First-principles data

Within BEEF-vdW on rev-vdW-DF2 geometries, an ordered monolayer of the alcohol C8H18O (R-OH → RO* + ½ H2, R = octyl) on bare Mo(110) substrate (Γ = 4.77 molecules nm⁻², 1/cell) (remark: not checked against measurements) is found to have a monolayer formation energy per molecule from the uncoated substrate and the vapor (negative values favorable) of -1.82 eV and a bare-surface work function Φ<sub>0</sub> of 4.79 eV. A Zn atom (bonded to 4 O; 3.65 Å from the defect) at interstitial H (charge +1; as a hydroxyl; nearest metals Zn at 2.3 Å, Zn at 2.4 Å, In at 2.5 Å, In at 2.7 Å and Zn at 2.9 Å) in indium zinc oxide (amorphous, 1 In per 5 Zn) was studied in DFT (r2SCAN) (remark: such values missed their lab check; a learned potential made the glass), where its ⁶⁷Zn C_Q equals 13.1 MHz and its asymmetry parameter of the nuclear quadrupole interaction equals 0.46. The Ru<sub>Al</sub> defect in AlN (charge -2, spin 3/2, about C3v symmetry, nucleus: Al with 4 N at 1.82 to 1.91 Å, 3.27 Å from the atom with the most spin, mean of 3 alike) was studied in r2SCAN on HSE06 geometries (remark: the isotropic part lacks core polarization), where its ²⁷Al isotropic hyperfine coupling constant equals 2.41 MHz and its ²⁷Al dipolar hyperfine coupling b (A<sub>∥</sub> = a<sub>iso</sub> + 2b) equals 0.40 MHz. Within DD-RSH-CAM, the Rh<sub>Be</sub> defect in wurtzite BeO (P6<sub>3</sub>mc, no. 186) is found to have a nearest-neighbour Rh–O distance, charge state -3 of 2.00 angstrom and an off-center displacement of Rh (charge state -3) of 0.40 angstrom. The Fe<sub>Ti</sub> defect in rutile TiO<sub>2</sub> (P4<sub>2</sub>/mnm, no. 136) (N↑ − N↓ equivalent to 4 μB at q = +2 and 3 μB at q = +1) was studied in HISS (remark: one charge is never the lowest (negative U); the spin is unsure; a lower electronic state was found; the carrier changes its orbital on the way; depends on the cell's size; such barriers missed their lab check, and real ones can be far lower), where its electron capture barrier from Marcus theory (initial charge state +2) equals 0.99 eV. a near-interface C vacancy at nitrided SiO<sub>2</sub> on the polar faces of 4H-SiC (0.8 Å into the 4H-SiC from interface 2, the C face, (000-1), of 4H-SiC against nitrided SiO2, at a site bonded to 1 O + 3 Si) was studied in HISS (remark: one site in one model; the defect moves or rebonds away from this site; the same calculation in HSE06 missed its lab check), where its (+2/0) charge transition level above the VBM of 4H-SiC equals 1.17 eV. an Zr atom occupying an Ru site in amorphous Ru<sub>72</sub>B<sub>28</sub> (averaged over sites) was studied in RPBE on r2SCAN geometries (remark: the same calculation in r2SCAN missed its lab check; a learned potential made the glass; some hops don't start from their lowest state; only 1 site gave a value; sites were chosen for an easy hop of the host's atom), where its ΔE<sub>a</sub> vs Ru self-diffusion, vacancy hop (barrier difference − binding) equals -1.53 eV. Within HSE06 on r2SCAN+rVV10 geometries, La-substituted Pbca ZrO<sub>2</sub> (antipolar orthorhombic), La/(all cations) = 6.25%, compensating O vacancy site fraction = 1.56% (polar-phase (111) in-plane lattice, ε<sub>∥</sub> = +2%, this phase in its lowest-energy epitaxial orientation, single quasirandom Zr<sub>30</sub>La<sub>2</sub>O<sub>63</sub> supercell) (remark: not checked against measurements) is found to have an energy difference from the polar Pca2_1 film, E − E<sub>film</sub>(Pca2_1) of 2.3 meV per formula unit. Within RPBE//r2SCAN+rVV10, the reaction O-AlH2(NEtMe2)* + H2O → O-AlH(OH)(NEtMe2)* + H2 (co-reactant's ligand exchange; following O-H* + AlH3(NEtMe2) → O-AlH2(NEtMe2)* + H2; the grafted Al is bonded to one O and one OH of the surface) on hydroxylated α-Al2O3(0001), with 15.3 bridging OH per nm² (1.37 nm² cell) (remark: not checked against measurements) is found to have a reactant adsorption energy (negative if bound) of -0.16 eV. The Mn<sub>Ti</sub> defect in antiferrodistortive SrTiO<sub>3</sub> (charge -1, spin 2, about C1 symmetry, nucleus: O with 1 Ti at 1.83 Å, 1 Mn at 2.09 Å and 4 Sr at 2.65 to 2.82 Å, 2.09 Å from the atom with the most spin, mean of 2 alike) was studied in hybrid DFT (HSE06) (remark: some of the distortion may be the host's own), where its p-orbital spin population in the atom's PAW sphere equals 0.038 electrons. Within r2SCAN on HSE06 geometries, the Nb<sub>Si</sub> defect in 4H-SiC (4H polytype, charge -1, spin 1, on the quasi-cubic site of Si, about C3v symmetry, nucleus: C with 4 Si at 1.88 Å, 4.24 Å from the atom with the most spin, mean of 6 alike) is found to have an integrated spin magnetization in the atom's Voronoi volume of 0.009 electrons. The reaction N2H4(g) → NH2* + NH2* (dissociative adsorption; NH2 goes to the Ga atom and NH2 to the N atom) at two top atoms that face each other across a trough (bare Ga and bare N) on clean (10-10)-oriented GaN surface (cell cross-section 1.32 nm² parallel to the surface) was studied in r2SCAN+rVV10, where its ZPE correction to the activation barrier, relative to the adsorbed state equals -0.15 eV, its ΔE<sub>ZPE</sub> of the TS with respect to the separated reactants equals -0.07 eV, its change in the pre-reaction adsorption energy on including ZPE equals 0.08 eV and its zero-point vibrational energy (ZPVE) correction to the reaction energy of the product relative to the separated reactants equals 0.03 eV. Within optB88-vdW//rev-vdW-DF2, the decomposition of Si<sub>2</sub>H<sub>6</sub>* to SiH<sub>3</sub>SiH<sub>2</sub>* + H* over silicon-terminated TaSi<sub>2</sub>(10-12) with preadsorbed chlorine (9.2 atoms/nm²) (1.53 nm² of surface per periodic cell) (remark: the same calculation in rev-vdW-DF2 missed its lab check on clean surfaces' barriers; the surface itself rearranges; the layer rearranges into a lower form than its reference; it may split as it lands; the layer has a lower arrangement that the search missed; counts from the reactant's rearranged layer; the top may be too high, as its layer is in a higher form than the reactant's; may include a further rebuilding of the surface; the layer is metastable; no saddle was found on the path) is found to have an E<sub>a</sub> along the proposed path (from the adsorbed reactant) of 1.85 eV. Within r2SCAN+rVV10, a single fluorine atom on the (100) face of iridium (remark: not checked against measurements) is found to have an adatom binding energy relative to the free atom (negative = bound) of -3.841 eV. a free-standing (101) film of 8 cation layers cut from polar orthorhombic (Pca21) Hf0.5Zr0.5O2 (polar axis c, Hf and Zr in alternate planes, with 1 × (3 O replaced by 2 N) on each face per 37 Å² cell, faces named by its polarization as cut) was studied in r2SCAN+rVV10 (remark: not checked against measurements; the film left that phase as it relaxed, and what it became depends on the search), where its average bond length in cation layer 7 from the positive polar surface equals 2.152 angstrom and its average bond length in cation layer 8 from the positive polar surface equals 2.056 angstrom. P on Se's site in zinc-blende ZnSe (F-43m) (in its lowest form at each charge) was studied in DFT (r2SCAN) (remark: not checked against measurements), where its ΔV<sub>rel</sub> (q = +1, E<sub>F</sub> = E<sub>V</sub>) equals 15.1 Å^3, its Ω<sub>rel</sub> for q = +1 with E<sub>F</sub> at the conduction-band minimum equals 25.6 Å^3, its lowest (most negative or least positive) strain derivative of the formation energy among defect orientations, (001) biaxial tension, charge state +1, Fermi level at the valence band maximum equals -92 meV/%, its max. slope of formation energy vs. (001) biaxial tensile strain across orientational variants of the defect, q = +1, E<sub>F</sub> = VBM equals 32 meV/%, its lowest slope of formation energy vs. tensile strain among defect orientations, uniaxial stress along [110], charge +1, Fermi level at the valence band maximum equals -53 meV/% and its max ∂E<sub>form</sub>/∂ε for [110] uniaxial stress, tension positive, maximum taken over orientations, charge state q = +1, ε<sub>F</sub> = VBM equals 44 meV/%.